crystal, space group, case, method, remark, result
Ba2AuI3, No. 11, -, r2SCANh, -, E_form -1.76 eV atom⁻¹
Li3CuCl4, No. 31, -, HSE06, -, computed electronic band gap 4.67 eV
Pt2Ge, I4/mmm, (101) surface, r²SCAN, -, surface energy γ 1.15 J m⁻²
BaSc6Zr3C6, No. 12, -, r²SCAN, -, volume per atom 22.4 A^3/atom
LaBiAl2O6, No. 44, -, "HSE06 (on a learned potential's structures, which DFT didn't relax again where its forces were small, with any size correction from that potential's own relaxations, and in HSE06's lattice)", here with no correction for the supercell's size, HSE06 diffusion barrier for interstitial copper along the most favourable path 2.15 eV
MgCdSn2As4, No. 82, (102) facet, r²SCAN, -, surface energy γ 0.64 J m⁻²
Pt3Ga2Si4, No. 44, (010) facet, r²SCAN, -, WF 4.90 eV
Y4Rh3Pt9, R-3m, -, r²SCAN, -, ρ 13.96 g/cm³; formation energy with respect to competing phases 34 meV per atom; cohesive energy per atom 6.16 eV atom⁻¹; total density of states (TDOS) at E_F 0.67 per eV per atom